Simulation summary

r2SCAN run on Li2IrTeSe5 (P21/c) finished: mean atomic volume = 21 Å³ per atom
r2SCAN run on Ga2HfO5 (P2/m) finished: mean atomic volume = 12 Å³ per atom
r2SCAN run on BaLa5Ir3 (No. 12) finished: mean atomic volume = 36 Å³ per atom
r2SCAN run on Ba2SrFeN3 (No. 11) finished: mean atomic volume = 21 Å³ per atom
r2SCAN run on Al2W3N6 (No. 193) finished: mean atomic volume = 10 Å³ per atom
r2SCAN run on Mn2Pt3S6 (No. 166) finished: mean atomic volume = 22 Å³ per atom
r2SCAN run on BaCa2O3 (No. 12) finished: mean atomic volume = 16 Å³ per atom
PBEsol run on NiPd4Au6 (No. 12) finished: mean atomic volume = 16 Å³ per atom
r2SCAN run on Nb6NiAl (No. 200) finished: mean atomic volume = 17 Å³ per atom
r2SCAN+rVV10 run on W2S3 (P21/m), no spin finished: mean atomic volume = 16 Å³ per atom
r2SCAN run on K3OsNb2O6(BO3)2 (Amm2) finished: mean atomic volume = 13 Å³ per atom
r2SCAN+rVV10 run on SnNb2F12 (No. 147), non-spin-polarized finished: mean atomic volume = 15 Å³ per atom
r2SCAN+rVV10 run on BaMg3Cd2Bi4 (P-3m1) finished: mean atomic volume = 31 Å³ per atom
r2SCAN+rVV10 run on HfInBiSe (No. 8), non-spin-polarized finished: mean atomic volume = 25 Å³ per atom
r2SCAN+rVV10 run on scandium thiophosphate (No. 14) finished: mean atomic volume = 24 Å³ per atom
r2SCAN run on Fe4CoPd3 (No. 229) finished: mean atomic volume = 13 Å³ per atom